DFT results

[r2SCAN] Sr3Ga2P4 [C2/c], (001) surface, ending in half a plane of Sr over GaP, from the bulk band edges: ionization potential = 3.55 eV
[r2SCAN with HSE06 band edges] monoclinic ZrSi2O6 [C2/c, no. 15], point defect Si(i): N_unpaired (q = +4) = 0.00, N_unpaired (q = +2) = 0.00, N_unpaired (q = +1) = 1, N_unpaired (q = 0) = 0.00, N_unpaired (q = -1) = 1, N_unpaired (q = -2) = 0.00
[r2SCAN] TmMgGa [P-62m], (11-21) surface, ending in 2 Ga over 2 Tm: electron work function = 4.04 eV
[r2SCAN+rVV10 with HSE06 band edges] orthorhombic ordered CdSe0.25S0.75 [Pmn21, no. 31], point defect Se(Cd), 4b site (0.24, 0.66, 0.98), under growth conditions most favorable to the defect (remark: further charges may be stable): ΔEf(q = +2) with the Fermi energy at the VBM = 0.75 eV, ΔEf(q = +1) with the Fermi energy at the VBM = 1.05 eV, ΔEf(q = 0) with the Fermi energy at the VBM = 1.73 eV, ΔEf(q = -1) with the Fermi energy at the VBM = 3.56 eV, ΔEf(q = -2) with the Fermi energy at the VBM = 5.35 eV